Within r²SCAN+rVV10 on rescaled r²SCAN geometries, a Br interstitial (Br_i) in HfN (hafnium nitride) in Fm-3m (Br takes a site of N and pushes that atom out, under 1 bar of Br2, if no compound forms) (remark: not checked against measurements; the small cell strains the interstitial, raising its energy) is found to have a log₁₀ solubility of Br (Br/host atomic ratio) at 100 °C of -139.9, a log₁₀ solubility of Br (Br/host atomic ratio) at 400 °C of -79.6 and a log₁₀ solubility of Br (Br/host atomic ratio) at 800 °C of -51.6.